Calculated properties

r²SCAN predicts that La1 P2 Pt1 Rh1 [P4/nmm, #129] has a d ln μ/d ln V of the magnetic moment μ of 1.89 and a bulk modulus of elasticity of 154 GPa. r²SCAN gives Fe1 Ni1 Si2 Y1 [I-4m2, #119] a d ln μ/d ln V of the magnetic moment μ of 2.26 and a bulk modulus of elasticity of 128 GPa. r²SCAN predicts that Ni1 Rh1 Sb2 Ti2 [R3m, #160] has a d ln μ/d ln V of the magnetic moment μ of 4.33 and a bulk modulus of elasticity of 141 GPa. r²SCAN predicts that MnPt5Ga [P4/mmm] has a d ln μ/d ln V of the magnetic moment μ of 0.32 and a bulk modulus of elasticity of 195 GPa. r2SCAN+U gives Ba2 Ni1 O6 Os1 [Fm-3m, #225] a d ln μ/d ln V of the magnetic moment μ of 0.01 and a bulk modulus of elasticity of 145 GPa. r²SCAN predicts that Fe1 Ga1 Ir2 [Fm-3m, #225] has a d ln μ/d ln V of the magnetic moment μ of 0.29 and a bulk modulus of elasticity of 252 GPa. r²SCAN gives Cr5 Mn1 [Cmmm, #65] a d ln μ/d ln V of the magnetic moment μ of 1.69 and a bulk modulus of elasticity of 70.7 GPa. r²SCAN gives MnAl12 [Im-3] a d ln μ/d ln V of the magnetic moment μ of 3.96 and a bulk modulus of elasticity of 81.4 GPa.